First-principles data

rocksalt MgO with 1 Al_Mg and 1 N_O per 16 f.u., most stable ordering identified (I4mm), optimized at zero stress / r2SCAN+rVV10 (remark: not checked against measurements) / average bond length at the Mg sites: 2.096 Å / minimum first-shell bond length R_min of Mg: 2.068 Å / ECoN(Mg): 6 / max. Mg displacement from ideal site: 0.09 Å / average bond length at the Al sites: 1.997 Å / minimum first-shell bond length R_min of Al: 1.903 Å